According to detailed balance with unit sticking on rev-vdW-DF2, SiH3OC(CH3)(CHC(CH3)(O)) adsorbed on Ru/Si-terminated CsCl-type RuSi(110) (remark: this method missed its lab check on binding energies; a lower, chelated state may have been missed) has a log10 of the desorption rate constant in s⁻¹ at 200 °C of -3.2, a log10 of the desorption rate constant in s⁻¹ at 300 °C of 0.9 and a log10 of the desorption rate constant in s⁻¹ at 400 °C of 3.8.
According to optB88-vdW on rev-vdW-DF2 geometries, an ordered monolayer of the phosphonic acid C8H19O3P (R-PO(OH)2 → RPO3* + H2, R = octyl) on bare Co(0001) surface (remark: not checked against measurements; a small difference, which magnifies errors) has a grafting energy per additional molecule between grafting densities of 3.17 and 3.81 nm⁻² (negative = favourable) of -0.9 eV and a grafting energy per additional molecule between grafting densities of 3.81 and 4.76 nm⁻² (negative = favourable) of -4.7 eV.
According to ωB97M-V/SMD//B3LYP-D4, the third TS of NH<sub>2</sub>O⁻-induced Si–N bond scission in aqueous Si(OH)<sub>3</sub>-NHSiH<sub>3</sub> (a molecular model of silicon nitride) (3 further explicit waters, etchant at 1 mol/L, associative path; at this point: Si-N breaks and H transfer) has a Si-N WBO (bond to leaving group) of 0.31, an IAO-derived charge of the silicon center of 1.83 e and an IAO atomic charge on the departing N atom of -0.95 e.
At the r²SCAN-D4//ωB97X-D3(BJ) level, the gas-phase dissociative ionization e⁻ + SeMe(SH) → SeMe⁺ + SH + 2 e⁻ (remark: not checked against measurements) shows a thermochemical threshold E<sub>th</sub>(0 K) of 11.19 eV.
According to r²SCAN on r²SCAN+rVV10 geometries, a surface C atom (bonded to 3 H, and to F of the adsorbate; 0.9 Å below the adsorbate-free surface's top heavy atom) beside reacted XeF2 (split into Xe (with no bond to the surface), F (on Si) and CH3F (with CH3 from the slab, with no bond to the surface)) on α-cristobalite SiO2(101) with 2.4 OSiMe3 and 2.4 OH per nm² (coverage 0.61 per nm²) (remark: one of several forms of this termination; other products may be lower) has a ground-state q<sub>Bader</sub>(C) of 0.50 e and a Bader charge of C with the core hole (hole charge included) of -0.47 e.
At the ωB97M-V//ωB97X-D3(BJ) level, gaseous Sn(iPr)⁻ (anion of: isopropyltin) shows a ground-state 2S + 1 value of 3.
According to rev-vdW-DF2//r²SCAN+rVV10, MoO2Br2 adsorbed on non-crystalline TiO<sub>2</sub> with 4.1 surface OH groups per square nanometer (1.46 nm² of surface per supercell) (remark: not checked against measurements; one patch of a glass that a learned potential made) has a molecular adsorption energy (negative if bound) of -1.00 eV.
According to RPBE, ZrB<sub>2</sub> (space group P6/mmm, no. 191) (AlB<sub>2</sub> prototype, fully relaxed shear in the (11-22)[-1-123] slip system) (remark: not checked against measurements) has an engineering shear strain γ at the ideal shear strength of 31.5 %.
At the r²SCAN ΔSCF on r²SCAN+rVV10 geometries level, a C atom (in C5CrO5; bonded to O and Cr, and to 2 Ru of the surface) of reacted Cr(CO)6 (split into C5CrO5 (on Al and Ru) and CO (on Al and Ru)) on bare, unpassivated (110) RuAl (at a coverage of 1.00/nm²) (remark: its lab check passed, but had no case like this; other products may be lower) shows a C 1s core-electron binding energy (CEBE) from E<sub>F</sub> on a scale anchored to one measured line of 285.20 eV.
At the PBE0-D3(BJ) level, the gas-phase reaction Mo(NEt2)6 → Mo(NEt2)5 + NEt2 (remark: not checked against measurements; a species has a lower, rearranged form) shows a bond dissociation enthalpy, ΔH_298 of 92.7 kJ mol⁻¹ and an entropy of reaction, ΔS<sub>rxn</sub> (T = 298 K, P = 1 bar) of 254 J/(mol K).
At the B3LYP-D4/C-PCM level, the reaction intermediate for Si–O bond cleavage by H<sub>2</sub>F<sub>3</sub>⁻ in the SiO<sub>2</sub> cluster model Si(OSiH<sub>3</sub>)<sub>3</sub>-OH in aqueous solution (3 further explicit waters, etchant at 1 mol/L, associative path; at this point: adduct) shows a Si(central)–O(leaving) bond length of 1.848 Å, a Si–F bond distance (new bond) of 1.732 Å and an angle between the newly formed bond and the leaving-group bond of 178 deg.
At the r²SCAN+rVV10 level, pseudomorphic Ir/W(100) (film thickness 1 ML) (remark: the slab's magnetism may be an artefact) shows a work function Φ of 5.26 eV, a shortest bond from the contact layer to a substrate W atom of 2.56 Å, a q<sub>Bader</sub> per atom (first layer) of -0.87 e, an unsigned Hirshfeld spin moment per atom in the outermost layer of 0.20 μB and a d-band center of the top layer relative to the Fermi level of -2.39 eV.
At the RPBE at r²SCAN's lattice level, interstitial C complexed with Al incorporated on the Si sublattice in 4H-SiC (4H polytype, charge 0, Cs symmetry, local vibrational mode: the 2nd highest of 2, in a phonon gap) (remark: its lab check passed, but had no case like this) shows a harmonic frequency of 708 1/cm.
At the optB88-vdW//r²SCAN+rVV10 level, an inhibitor layer of butylphosphonic acid (bound by BuPO3H2 + H* → PC4H10O3* + H2) on H-terminated Si(100)-(2×1), one H per surface dimer atom (1.18 nm² of surface per supercell) (remark: r2SCAN+rVV10 missed its lab check on layers' densities and losses; this layer may not form) shows a mean reaction energy of the molecules added between 5.1 and 5.9 per nm² of 1.02 eV.
According to PBE0-D3(BJ)//ωB97X-D3(BJ), the electron-induced loss of a singly charged fluorine cation from gas-phase CHF<sub>2</sub>CN leaving neutral CHFCN and 2 free electrons (parent molecule: difluoroacetonitrile) has a thermochemical threshold E<sub>th</sub>(0 K) of 21.78 eV.
According to optB88-vdW//rev-vdW-DF2, MoO<sub>2</sub>Br<sub>2</sub>* → MoO<sub>2</sub>Br* + Br* on O-precovered, Si-terminated tetragonal MoSi<sub>2</sub>(112) (12.1 O/nm²) (slab area 1.24 × 10⁻¹⁴ cm² per cell) (remark: the same calculation in rev-vdW-DF2 missed its lab check on clean surfaces' barriers; the surface itself rearranges; the layer rearranges into a higher form than its reference, and a lower one may exist; it may split as it lands; the layer has a lower arrangement that the search missed; may include a further rebuilding of the surface) has an E<sub>a</sub> from the adsorbed reactant of 2.16 eV.
According to r²SCAN+rVV10//rev-vdW-DF2, the reaction HCHO* → HCO* + H* on Ni-terminated δ-Ni2Si(100) (axes b < a < c) (remark: the same calculation in rev-vdW-DF2 missed its lab check) has an E<sub>a</sub> from the adsorbed reactant of 0.26 eV and an apparent activation energy relative to the gas-phase reactant of -1.04 eV.
At the r2SCAN level, Li-Ti co-doped wurtzite AlN with 4.17% Li and 8.33% Ti on the cation sites (fully relaxed, one Al<sub>42</sub>Ti<sub>4</sub>Li<sub>2</sub>N<sub>48</sub> SQS, uniform switching through the layered hexagonal (P6_3/mmc) structure) (remark: not checked against measurements) shows a polarization reversal barrier of 159.4 meV per formula unit, an energy offset of the reversed-polarization state from the starting state, without dopant migration of -5.0 meV per formula unit and a P<sub>sp</sub> (half the switching charge along c) of 130.9 μC cm⁻².
According to r2SCAN, interstitial C in diamond-cubic Ge (space group Fd-3m) (net spin 1 μB at charge +1 and 0 μB at charge 0) (remark: the spin is unsure; such values missed their lab check) has a Franck–Condon relaxation energy in charge state +1 after a vertical transition from charge state 0 of 0.24 eV, a mean number of phonons emitted (Huang–Rhys factor) on relaxing in charge state +1 from the charge 0 geometry of 12, an effective phonon energy ħΩ in charge state +1, along the +1/0 configuration coordinate of 20 meV, a Franck–Condon relaxation energy in charge state 0 after a vertical transition from charge state +1 of 0.11 eV, a mean number of phonons emitted (Huang–Rhys factor) on relaxing in charge state 0 from the charge +1 geometry of 7.9 and an effective phonon energy ħΩ in charge state 0, along the +1/0 configuration coordinate of 14 meV.
At the optB88-vdW//rev-vdW-DF2 level, SiHI(ads) → SiI(ads) + H(ads) on Si-terminated NbSi<sub>2</sub>(10-12) (remark: not checked against measurements; a pose with a barely broken bond is lower) shows a reaction energy E<sub>rxn</sub>, non-interacting separate adsorbates of -0.45 eV.
According to PBE0-D3(BJ)//ωB97X-D3(BJ), the gas-phase dissociative ionization e⁻ + Ti(SiCl3)Cl3 → Ti(SiCl3)Cl2 + Cl⁺ + 2 e⁻ (remark: not checked against measurements) has a thermochemical threshold E<sub>th</sub>(0 K) of 16.66 eV.
According to PBEsol, antipolar orthorhombic (Pbca) Hf0.5Zr0.5O2 with Gd on 18.8% of the cation sites and compensating vacancies on 4.69% of the O sites (stress-free, one quasi-random Hf13Zr13Gd6O61 cell) (remark: not checked against measurements; the antipolar phase is strongly distorted; a more distorted form of the stress-free antipolar phase is lower) has a minimum pseudocubic lattice parameter of 5.104 Å, an intermediate pseudocubic lattice constant of 5.150 Å and a largest pseudocubic lattice parameter of 5.224 Å.
According to optB88-vdW//rev-vdW-DF2, the elementary step CH<sub>3</sub>N(CH<sub>3</sub>)CH<sub>2</sub>CHN(CH<sub>2</sub>)CH<sub>3</sub>* → CH<sub>3</sub>N(CH<sub>3</sub>)CH<sub>2</sub>CN(CH<sub>2</sub>)CH<sub>3</sub>* + H* at the Al/Co-terminated (110) surface of CoAl (remark: the same calculation in rev-vdW-DF2 missed its lab check) has an E<sub>a</sub> from the adsorbed reactant of 0.72 eV.
At the B2GP-PLYP-D3(BJ)//ωB97X-D3(BJ) level, the gas-phase dissociative electron attachment e⁻ + Ga(allyl)Me2 → Ga(allyl)Me⁻ + CH3 (remark: not checked against measurements) shows a thermochemical threshold E<sub>th</sub>(0 K) of 1.86 eV.
According to rev-vdW-DF2, the reaction Ru(cymene)(chd)* + O* → Ru(cyclo[C(CH(CH2)(CH3))CHCHC(CH3)CHCH])(chd)* + OH* on Ru(10-15) precovered with 5.9 O per nm² (1.69 nm² cell, chd: 1,3-cyclohexadiene, cymene: p-cymene) (remark: this method missed its lab check on clean surfaces' barriers; the layer rearranges into a higher form than its reference, and a lower one may exist; an adsorbed state may be short-lived; it may split as it lands; the search may have missed a lower arrangement of the layer) has an activation energy E<sub>a</sub> (reference: reactants adsorbed separately) of 1.29 eV.
According to optB88-vdW//rev-vdW-DF2, the reaction Rh(C2H4)2(Cp)* + O* → Rh(cyclo[CCHCHCHCH])(C2H4)2* + OH* on Rh(111) (remark: this method puts whole depositions too far uphill) has a reaction energy E<sub>rxn</sub>, non-interacting separate adsorbates of -1.38 eV.
According to PBEsol, randomly placed C atoms on Si sites in NiSi (space group Pnma) (6.2 per 100 lattice sites, or 12% of the Si sites) has a calculated density of 6.16 g/cm^3 and a volume dilatation referred to a perfect lattice of as many sites (uncertain by no less than 0.5 percentage points) of -3.5 %.
According to B2GP-PLYP-D3(BJ)//ωB97X-D3(BJ), gaseous TaO2F (name: fluorodioxotantalum) (remark: not checked against measurements) has an adiabatic ionization energy (AIE) of 10.70 eV, an EA_v of 2.49 eV, an electron affinity E(optimized neutral) − E(optimized anion) of 2.62 eV and a vertical electron detachment energy of the anion of 2.76 eV.
According to LAK + Boltzmann transport with a constant relaxation time, Ti<sub>2</sub>PbC (space group P6<sub>3</sub>/mmc, no. 194) (r2SCAN lattice parameters and atomic positions) (remark: the same calculation in r2SCAN missed its lab check on Hall coefficients for a constant mean free path; so anisotropic that a polycrystal's value can lie far from the mean) has a weak-field ordinary Hall coefficient at 295 K with the magnetic field along the a axis of -5.17 ×10⁻¹⁰ m³/C, a low-field ordinary R<sub>H</sub> (295 K, H ∥ c) of -1.95 ×10⁻¹⁰ m³/C and an ordinary Hall coefficient R<sub>0</sub> in the weak-field limit at 295 K, averaged over directions (negative for electron-like carriers) of -4.10 ×10⁻¹⁰ m³/C.
At the LDA level, an antiparallel bilayer of MgCl2 on H-MoTe2 in AbA CbA stacking (site order bottom to top, uppercase = anion, coherently strained layers) (remark: not checked against measurements) shows a vacuum-aligned VBM (upper-side vacuum) of -4.986 eV and a vacuum-aligned CBM (top-side vacuum reference) of -3.815 eV.
According to PBE0-D3(BJ)//ωB97X-D3(BJ), the gas-phase dissociative ionization e⁻ + SbOCl → SbO + Cl⁺ + 2 e⁻ (remark: not checked against measurements) has a thermochemical threshold E<sub>th</sub>(0 K) of 16.41 eV.
At the r²SCAN + T-matrix and Boltzmann transport level, Al incorporated on the Si sublattice in zinc-blende GeSi (modeled as ordered, q = -1 defects at 1E20/cm³, no phonon scattering by electrons or holes) (remark: this method missed its lab check on dopants that give free carriers; the change in the bonds probably reaches beyond the atoms calculated; the real, disordered material conducts heat much less well) shows a lattice thermal conductivity at 300 K with defect scattering from the mass difference only of 128 W/m·K and a lattice thermal conductivity κ<sub>L</sub> at 300 K including only the force-constant perturbation of the defect of 97.1 W/m·K.